Computed values

Formula, System, Theory, Remark, Result
fluorinated α-Al₂O₃(0001) surface with 15.3 bridging F atoms per nm², "surface Al atom (bonded to 2 F and 3 O, and to C of the adsorbate; 0.8 Å below the adsorbate-free surface's top heavy atom) beside reacted CH2 (turned into CH2F (with F from the slab, on Al)), coverage 0.73 per nm²", r2SCAN on r2SCAN+rVV10 geometries, other products may be lower, "ground-state q_Bader(Al) 2.49 e; final-state partial charge on Al from Bader analysis, including the charge of the core hole 2.85 e"
F-terminated bixbyite Y₂O₃(111) (3.1 F nm⁻²), "reaction Y(OCH3)3* → Y vacancy + Y(OCH3)3(g) at a top Y atom (originally bonded to 3 O and 3 F), 1.94 nm² cell", ωB97M-V//r2SCAN+rVV10, not checked against measurements, desorption energy of the volatile etch product 9.18 eV
amorphous In-Zn oxide (In:Zn = 1:5), "O atom (bonded to 1 In and 3 Zn; 2.98 Å from the defect) at an O vacancy holding one H (charge -1; as H on metal; the missing O was bonded to 1 In and 3 Zn; nearest metals Zn at 1.9 Å, Zn at 2.0 Å, Zn at 2.1 Å, In at 2.6 Å and Zn at 3.1 Å)", r2SCAN, "such values missed their lab check; a learned potential made the glass; metals trap two of the electrons, and in HSE06 such forms are almost never as stable as charge +1", ¹⁷O C_Q -2.14 MHz; electric-field-gradient (EFG) asymmetry η 0.55
amorphous phase of In-Ga-Zn-O with 1:3:6 cation stoichiometry, "O atom (neighbours Ga at 1.90 Å (which has 3 O), Zn at 1.97 Å (4 O), Zn at 2.09 Å (5 O), Zn at 2.20 Å (4 O); 2.43 Å from the defect) at an O vacancy with one H 2.3 Å away (charge 0; as H on metal; the missing O was bonded to 1 Ga and 2 Zn; the metals nearest to the vacant site are Ga at 1.7 Å, Zn at 1.8 Å, Zn at 2.2 Å, Zn at 2.6 Å and Ga at 3.2 Å)", r2SCAN, not checked against measurements; a learned potential made the glass; this form is never the stable one in HSE06, ¹⁷O Fermi contact term -5.5 MHz; smallest-magnitude principal value of the ¹⁷O hyperfine tensor 1.5 MHz; ¹⁷O hyperfine tensor eigenvalue of second-largest magnitude 2.0 MHz; largest-magnitude principal component of the oxygen-17 hyperfine interaction -19.9 MHz